Calculated properties

Calculations on the potassium vacancy (V_K) in Cu3KTe2 (C2/m, No. 12) (Δμ at the growth limit of lowest defect ΔH_f) with r2SCAN with HSE06 band edges yield an E_form at the VBM (q = 0) of 0.03 eV and an E_form at the VBM (q = -1) of 0.07 eV.
With r²SCAN, we obtain for dilute oxygen on the boron site (O_B) in Ru2B3 (P6_3/mmc, No. 194) (remark: with a chemical potential of -0.36 eV for the replaced atom) an enthalpy of solution from the pure element of 1.41 eV.